Simulation summary

r2SCANh run on Fr2Ga2Bi2O (space group C2/m) finished: average volume per atom = 33.5 Å^3/atom
r2SCAN-L run on LuRh2PtB (space group P4/mmm) finished: electronic density of states near the Fermi level (within about 0.2 eV) = 0.058 states/eV per atom
PET-OMat-S (machine-learned potential) run on CdZr2N (space group R-3m) finished: ΔE_f = -1.01 eV atom⁻¹
HSEsol+SOC run on Sn2GeSi5 (space group Cmm2) finished: electron effective mass m* = 0.49 mₑ
HSE03 run on Li5Pd (space group P-62m) finished: bulk modulus B_0 = 26 GPa
r2SCAN run on In4PBi2Sb (space group P-4m2) finished: ΔE_f = -0.14 eV atom⁻¹
BEEF-vdW run on L12 TiRh3, -1.5% uniaxial strain parallel to [111] (remark: without LO-TO splitting) finished: maximum zone-center phonon frequency (no LO-TO splitting) = 226 1/cm
HSE06 run on BaCaIr2N2 (space group P-4m2) finished: electronic density of states near the Fermi level (within about 0.2 eV) = 0.245 states/eV per atom